First-principles data

Within ωB97M-V//PBE0-D3(BJ), the gas-phase reaction AlCl2(NMe2) → AlCl2 + NMe2 (remark: not checked against measurements) is found to have a bond dissociation enthalpy, ΔH_298 of 394.7 kJ mol⁻¹, a Gibbs free energy of reaction at 298 K and 1 bar of 338 kJ mol⁻¹, a Gibbs free energy of reaction at 500 K and 1 bar of 299 kJ mol⁻¹ and a Gibbs free energy of reaction at 700 K and 1 bar of 261 kJ mol⁻¹. the gas-phase reaction SbH2Ph → SbH2 + Ph was studied in PBE0-D3(BJ) (remark: not checked against measurements), where its bond dissociation enthalpy, ΔH_298 equals 270.3 kJ mol⁻¹ and its ΔS of reaction at T = 298 K and p = 1 bar equals 150 J/(mol K). the gas-phase reaction GaF3(NMe3) → GaF3 + NMe3 was studied in ωB97M(2)//PBE0-D3(BJ) (remark: this method missed its lab check), where its bond dissociation enthalpy, ΔH_298 equals 184.5 kJ mol⁻¹. Within PBE0-D3(BJ), the gas-phase reaction CuCl(N2) → CuCl + N2 (remark: this method missed its lab check) is found to have a bond dissociation enthalpy, ΔH_298 of 107.4 kJ mol⁻¹ and a ΔS of reaction at T = 298 K and p = 1 bar of 136 J/(mol K). Within ωB97M-V//PBE0-D3(BJ), the gas-phase reaction SiF3(OSiH3) → SiF2(OSiH3) + F is found to have a bond dissociation enthalpy, ΔH_298 of 685.6 kJ mol⁻¹, a Gibbs free energy of reaction at 298 K and 1 bar of 642 kJ mol⁻¹, a Gibbs free energy of reaction at 500 K and 1 bar of 612 kJ mol⁻¹ and a Gibbs free energy of reaction at 700 K and 1 bar of 582 kJ mol⁻¹. the gas-phase reaction MoF5 → MoF4 + F was studied in PBE0-D3(BJ), where its bond dissociation enthalpy, ΔH_298 equals 383.2 kJ mol⁻¹ and its ΔS of reaction at T = 298 K and p = 1 bar equals 138 J/(mol K). the gas-phase reaction CdI2 → CdI + I was studied in ωB97M(2)//PBE0-D3(BJ), where its bond dissociation enthalpy, ΔH_298 equals 283.0 kJ mol⁻¹. the gas-phase reaction SiI(OMe)3 → Si(OMe)3 + I was studied in r2SCAN-D4//PBE0-D3(BJ), where its bond dissociation enthalpy, ΔH_298 equals 332.7 kJ mol⁻¹.